HSE06//r²SCAN+rVV10 gives the removal of one surface atom as SO(g) on monolayer MoS₂ with 0.7 × 10¹⁴ cm⁻² of adsorbed oxygen (1.40 nm² surface cell) (remark: not checked against measurements; an upper bound) a removal energy (at the easiest site found, with any ligands taken from the surface) of 3.43 eV.